Simulation summary

Q: What does r2SCAN meta-GGA give for the (061) surface of Cr2AlB2 [Cmmm]?
A: The surface energy γ is 2.42 J/m2.

Task: estimate the r2SCAN meta-GGA result for the monoclinic Lu16O15Se8S (12-1) surface [Cm].
Answer: surface energy γ 0.70 J/m2

Task: estimate the r2SCAN meta-GGA result for the tetragonal Zr4CoCu (112) surface [I422].
Answer: surface energy γ 1.85 J/m2

Q: What does r2SCAN meta-GGA give for the tetragonal MnFe3Al4 (100) surface [P4/mmm]?
A: The surface energy γ is 1.97 J/m2.

Task: estimate the r2SCAN meta-GGA result for the triclinic ScZn8In7P8S8 (323) surface [P1].
Answer: surface energy γ 0.57 J/m2

Task: estimate the r2SCAN meta-GGA result for the orthorhombic Sr2Ni9Ga (100) surface [Cmmm].
Answer: surface energy γ 1.48 J/m2

Task: estimate the r2SCAN+U result for the monoclinic Ni2Mn3O8 (100) surface [C2/m].
Answer: surface energy γ 0.71 J/m2

Q: What does r2SCAN+rVV10 give for the cubic MgRu2Sb (111) surface [Fm-3m]?
A: The surface energy γ is 2.24 J/m2.

Q: What does r2SCAN meta-GGA give for the monoclinic RuRh16Pt7 (201) surface [Cm]?
A: The surface energy γ is 2.51 J/m2.

Task: estimate the r2SCAN meta-GGA result for the tetragonal Ca2InPN4 (110) surface [I-4] (remark: may be polar).
Answer: surface energy γ 1.42 J/m2

Task: estimate the r2SCAN meta-GGA result for the orthorhombic Nd3Cu4Ge4 (001) surface [Immm].
Answer: surface energy γ 1.42 J/m2

Task: estimate the r2SCAN meta-GGA result for the (11-22) surface of Nb2Co3Ga [P63/mmc].
Answer: surface energy γ 2.51 J/m2

Q: What does RPBE give for the triclinic Pd7Au4Hg (1-21) surface [P-1]?
A: The surface energy γ is 0.82 J/m2.

Task: estimate the r2SCAN meta-GGA result for a (110) slab of miassite (Rh17S15).
Answer: surface energy γ 1.26 J/m2

Q: What does r2SCAN meta-GGA give for the cubic Sc3AsTe3 (411) surface [I4_132]?
A: The surface energy γ is 0.59 J/m2.

Task: estimate the r2SCAN meta-GGA result for the rhombohedral HfZrC2 (10-14) surface [R-3m].
Answer: surface energy γ 1.78 J/m2

Q: What does r2SCAN meta-GGA give for the (11-3) surface of La2ZnTiO6 [P21/c]?
A: The surface energy γ is 1.12 J/m2.

Q: What does r2SCAN+rVV10 give for the monoclinic Ag8In7HfTe8Se8 (021) surface [C2]?
A: The surface energy γ is 0.37 J/m2.

Task: estimate the r2SCAN meta-GGA result for the hexagonal YPd3Ga2 (21-31) surface [P6/mmm].
Answer: surface energy γ 1.28 J/m2

Task: estimate the r2SCAN+rVV10 result for the orthorhombic carbon monoxide (210) surface [Pnma].
Answer: surface energy γ 0.05 J/m2

Task: estimate the r2SCAN+rVV10 result for the monoclinic Mn2VO5 (10-1) surface [C2/c].
Answer: surface energy γ 0.96 J/m2

Task: estimate the r2SCAN meta-GGA result for the (10-10) surface of Sc2AsS [P63/mmc].
Answer: surface energy γ 0.92 J/m2

Task: estimate the r2SCAN meta-GGA result for the orthorhombic La3SiO2N3 (101) surface [Fmm2] (remark: may be polar).
Answer: surface energy γ 1.46 J/m2

Q: What does r2SCAN meta-GGA give for the rhombohedral Lu2Rh3Ge (12-32) surface [R-3m]?
A: The surface energy γ is 1.75 J/m2.